According to r2SCAN+U, Rb2CoCl6 in Fm-3m (remark: the magnetic order is undecided) has a magnetic energy difference ΔE = E_other − EFM (lowest-energy other order) of 2.3 meV per magnetic atom.
According to PBE, Mn5Ni2O12 in P-1 has a magnetic energy difference ΔE = E_other − EFM (lowest-energy other order) of -112 meV per magnetic atom.
At the r2SCAN+U level, MnO3Tc in R-3 shows a magnetic energy difference ΔE = E_other − EFM (lowest-energy other order) of -173.7 meV per magnetic atom.
At the r2SCAN+rVV10 level, MnNiSn in F-43m shows a magnetic energy difference ΔE = E_other − EFM (lowest-energy other order) of 90 meV per magnetic atom.